{"formula": "GeS2", "sg": "P42/nmc", "case": "Sn substitutional on Ge, 1 of 8 replaced", "xc": "DFT-LDA", "remark": "doubtful: it includes the strain energy of another functional's geometry", "energy of substitution [eV]": 0.05}
{"formula": "RuPt8(1 1 0) surface", "sg": "I4/mmm", "case": "17.6 Å thick film", "xc": "HSE06 hybrid DFT", "work function Φ [eV]": 5.69}
{"formula": "FeRh4Si2", "sg": "R-3m", "case": "Ni substituting for Fe, 1 in 4", "xc": "HSE06 hybrid DFT", "remark": "doubtful: it includes the strain energy of another functional's geometry", "energy of substitution [eV]": 0.39}
{"formula": "Cu3Sn", "sg": "Pm-3m", "xc": "r2SCAN+SOC", "DOS within ~0.2 eV of EF [states/eV per atom]": 0.266, "avg. Fermi velocity vF [10⁵ m/s]": 11.27}
{"formula": "GaTeSiAs", "sg": "P3m1", "xc": "optB86b-vdW", "theoretical Eg^dir [eV]": 0.298}
{"formula": "cubic Cs2NaFeCl6(1 1 0) surface", "case": "7.3 Å thick film", "xc": "HISS", "net spin moment [μB per atom]": 0.50}
{"formula": "LuScCF2", "sg": "C2/m", "xc": "DFT (PBEsol)", "remark": "doubtful", "⟨ε∞⟩": 7.506, "n_avg (long-wavelength limit, mean over directions)": 2.740}
{"formula": "Z-phase NbCrN(1 0 1) surface", "case": "11.1 Å thick film", "xc": "r2SCAN+rVV10", "DOS within ~0.2 eV of EF [states/eV per atom]": 0.483}